Simulation summary

| Formula | Space group | System | Functional | Result | experimental value |
|---|---|---|---|---|---|
| Y₄B₃C₄ | P1̄ | without spin polarization | r²SCAN | shear modulus 46 GPa; Young's modulus 120 GPa | - |
| ScHf₃AuZn | P4mm | - | r²SCAN | density 11.67 g/cm³; cohesive energy 5.01 eV/atom; states at Fermi level 0.53 per eV per atom | - |
| monoclinic LiBO₂ | - | - | r²SCAN | formation energy -2.55 eV per atom | formation enthalpy -1019.2 kJ/mol (298.15 K) |
| Nb2MoB2 | Cmmm | - | GGA-PBE | formation energy -0.62 eV per atom | - |